Computed values

| Compound | System | Functional | Remark | net GPC (Ru, 100 °C) [atoms/nm²] | net GPC (Ru, 200 °C) [atoms/nm²] | net GPC (Ru, 300 °C) [atoms/nm²] | net GPC (Ru, 400 °C) [atoms/nm²] |
|---|---|---|---|---|---|---|---|
| thermal ALD of Ru on Ru(0001) from Ru(dmbd)(CO)3, then chd | doses: 10 Pa for 2 s then 100 Pa for 10 s, with 5 s purges, chd: 1,3-cyclohexadiene, dmbd: 2,3-dimethylbutadiene | a mean-field microkinetic model on rev-vdW-DF2 (worse than guessing on published processes) | this model missed its lab check; the model has no sink for the precursor's carbon, so any that stays limits growth; no growth of Ru, with solid C favoured; that may be false, as this functional puts deposition too far uphill | 0.00 | 0.00 | 0.00 | 0.00 |